DFT results

RPBE + transition-state theory with r2SCAN vibrations predicts that orthorhombic RhSi (Pnma, #62) (at stoichiometry) (remark: the same calculation in r2SCAN missed its lab check on diffusion in compounds; a lower path may exist) has an Arrhenius activation energy of the b-axis net-transport diffusion coefficient (not the tracer one) of Rh at 300 °C of 3.88 eV, a base-10 logarithm of the net-transport diffusion coefficient of rhodium along [010], as distinct from its tracer value, in cm²/s at 100 °C of -52.0, a base-10 logarithm of the net-transport diffusion coefficient of rhodium along [010], as distinct from its tracer value, in cm²/s at 300 °C of -33.7 and a base-10 logarithm of the net-transport diffusion coefficient of rhodium along [010], as distinct from its tracer value, in cm²/s at 400 °C of -28.6.
r2SCAN + transition-state theory with r2SCAN vibrations predicts that orthorhombic Rh2Si (Pnma, #62) (0.2 at.% Rh-rich) (remark: this method missed its lab check on diffusion in compounds; a lower path may exist) has a local Arrhenius slope −kB ∂ln D/∂(1/T) at 300 °C for net-transport, non-tracer D of Rh along c of 3.42 eV, a log₁₀ of the c-axis Rh diffusivity for net mass transport (not the tracer diffusivity) in cm²/s at 100 °C of -45.8, a log₁₀ of the c-axis Rh diffusivity for net mass transport (not the tracer diffusivity) in cm²/s at 300 °C of -29.7, a log₁₀ of the c-axis Rh diffusivity for net mass transport (not the tracer diffusivity) in cm²/s at 400 °C of -25.2, a D0,c(Rh), net-transport diffusivity, not tracer of 3 cm²/s and an activation volume ΔV* of the net-transport diffusion coefficient of Rh along c (not the tracer coefficient) of 1.04 atomic volumes.